Calculated properties

DFT (PBEsol) run on AlLiSe2O8 (space group C2/m, monoclinic) finished: lowest optical phonon frequency at Γ (imaginary shown as negative) = 104.8 cm-1, mean electronic dielectric constant ε∞ = 3.086, direction-averaged n(0) = 1.757
HSE06+D3 run on C3H12GaN (space group R3m) (remark: doubtful: two programs disagree under rVV10) finished: lowest optical phonon frequency at Γ (imaginary shown as negative) = -38.02 cm-1
MACE-MPA-0+D3(BJ) (machine-learned potential) run on Ga2Mg2S3Te2 (space group P-3m1, trigonal) finished: lowest optical phonon frequency at Γ (imaginary shown as negative) = 28.43 cm-1
r2SCAN meta-GGA run on Li2Zn2AsP (space group Cm) finished: lowest optical phonon frequency at Γ (imaginary shown as negative) = 89.32 cm-1, mean electronic dielectric constant ε∞ = 10.67, direction-averaged n(0) = 3.266
SevenNet-l3i5+D3(BJ) (machine-learned potential) run on Al2In3As5 (space group R3m, rhombohedral) finished: lowest optical phonon frequency at Γ (imaginary shown as negative) = 32.18 cm-1
HSE06 hybrid DFT run on NiPd2V (space group P4/mmm, tetragonal), lattice fixed to that of VPd2Au finished: lowest optical phonon frequency at Γ (imaginary shown as negative) = 80.69 cm-1
r2SCAN meta-GGA run on CaLi2Na2P2 (space group R-3m, rhombohedral), uniaxially strained by -2.4% along [1-100] finished: lowest optical phonon frequency at Γ (imaginary shown as negative) = 132.0 cm-1, mean electronic dielectric constant ε∞ = 6.516, direction-averaged n(0) = 2.553
rVV10 run on SnZrS3Te (space group P3m1, trigonal) finished: lowest optical phonon frequency at Γ (imaginary shown as negative) = 17.84 cm-1